(0001)-oriented hexagonal La2O3 with a hydroxylated surface carrying 10.0 OH sites per nm², surface O atom (bonded to 2 La, and to Ti of the adsorbate; level with the adsorbate-free surface's top heavy atom; one of 2 alike) beside the adsorbed product of the step O-H* + O-Ti(NMe2)3* → (O)2Ti(NMe2)2* + HNMe2 (earlier: Ti(NMe2)4 binds at O-H and loses NMe2 as HNMe2), adsorbed at a surface density of 0.83 × 10¹⁴ per cm² by HSE06 ΔSCF on r2SCAN+rVV10 geometries (remark: its lab check passed, but had no case like this; one of several forms of this termination; the surface is metastable, as it has a lower form; the substrate's O line converged slowly; the product may have lower forms; a little less sure, as it converged slowly) → core-level O 1s binding-energy shift (relative to the substrate's own line) 1.11 eV
monoclinic HfO2(001) on amorphous SiO2, O atom (bonded to 3 Si at 1.73 to 1.89 Å; 5.3 Å from the defect's centre; 2.9 Å into the amorphous SiO2 from the interface) at an O vacancy (charge +2; 3.4 Å into the amorphous SiO2 from the interface) in a stack by HSE06 ΔSCF (remark: atoms' shifts narrowly missed their lab check; one small model of the interface; atoms move off their sites) → core-level O 1s binding-energy shift (relative to the same atom without the defect) 2.95 eV
amorphous HfO2 film on amorphous In3GaZn2O8, O atom (bonded to 2 Hf at 2.01 to 2.04 Å and 1 Zn at 2.08 Å; 4.9 Å from the defect's centre; 1.4 Å into the amorphous HfO2 from the interface) at an O vacancy (charge 0; 4.4 Å into the amorphous HfO2 from the interface) in a stack by HSE06 ΔSCF (remark: atoms' shifts narrowly missed their lab check; one small model of the interface) → core-level O 1s binding-energy shift (relative to the mean line inside the amorphous HfO2 without the defect) -0.78 eV
In-Ga-O in the amorphous phase (In:Ga at. ratio 1:5), O atom (of a hydroxyl; neighbours Ga at 1.95 Å (which has 4 O), Ga at 2.24 Å (5 O), In at 2.24 Å (6 O); H at 0.995 Å; 0.99 Å from the defect) at interstitial H (charge +1; as a hydroxyl; nearest metals Ga at 2.4 Å, Ga at 2.5 Å, Ga at 2.6 Å, In at 2.8 Å and Ga at 2.8 Å) by r2SCAN ΔSCF (remark: a learned potential made the glass; without the cell's charged background, about 0.2 eV higher per unit of positive charge) → core-level O 1s binding-energy shift (relative to its element's mean in the defect-free film) 1.30 eV
amorphous form of In2O3, O atom (of a hydroxyl; neighbours In at 2.23 Å (which has 6 O), In at 2.38 Å (5 O), In at 2.59 Å (5 O); H at 0.986 Å; 0.99 Å from the defect) at interstitial H (charge -1; as a hydroxyl; nearest metals In at 2.5 Å, In at 2.6 Å, In at 2.8 Å, In at 2.9 Å and In at 3.0 Å) by r2SCAN ΔSCF (remark: a learned potential made the glass; it may ionize in a larger cell; metals trap two of the electrons, and in HSE06 such forms are almost never as stable as charge +1; includes a lasting rearrangement of the glass; without the cell's charged background, about 0.2 eV higher per unit of positive charge) → core-level O 1s binding-energy shift (relative to its element's mean in the defect-free film) 0.77 eV
monoclinic ZrO2, H(i)–Sr(Zr) complex, charge -1, atom: O with 1 H at 0.98 Å, 2 Zr at 2.18 Å, 1 Sr at 2.45 Å and 1 O at 2.55 Å, 1.0 Å from the defect by r2SCAN ΔSCF (remark: such values missed their lab check) → core-level O 1s binding-energy shift (relative to the same site in the perfect crystal) 1.50 eV, core-level O 1s binding-energy shift (relative to the mean over O's sites in the perfect crystal) 1.27 eV, initial-state part of the O 1s shift (relative to the same site in the perfect crystal) 0.70 eV, final-state (screening) part of the O 1s shift (relative to the same site in the perfect crystal) 0.80 eV
α-cristobalite SiO2(101) with a surface OCH3 density of 4.9 nm⁻², O atom (in HO2; bonded to O, and to C of the surface) of reacted O2 (turned into HO2 (with H from the slab, on C)), adsorbed at a surface density of 0.61 × 10¹⁴ per cm² by PBEsol ΔSCF on r2SCAN+rVV10 geometries (remark: not checked against measurements; other products may be lower; less sure, as electrons probably drifted into a level that the hole pulls down) → core-level O 1s binding-energy shift (relative to O bonded to 2 H in gaseous H2O) -1.08 eV
Ga-Zn-O in the amorphous phase (Ga:Zn at. ratio 5:1), O atom (neighbours Ga at 1.85 Å (which has 4 O), Ga at 1.88 Å (4 O), Ga at 1.93 Å (4 O); 2.43 Å from the defect) at an O vacancy (charge +2; the missing O was bonded to 3 Ga; nearest metals Ga at 2.0 Å, Ga at 2.1 Å, Ga at 2.7 Å, Ga at 2.7 Å and Zn at 3.2 Å) by HSE06 ΔSCF on r2SCAN geometries (remark: not checked against measurements; a learned potential made the glass; without the cell's charged background, about 0.2 eV higher per unit of positive charge) → core-level O 1s binding-energy shift (relative to its element's mean in the defect-free film) 0.92 eV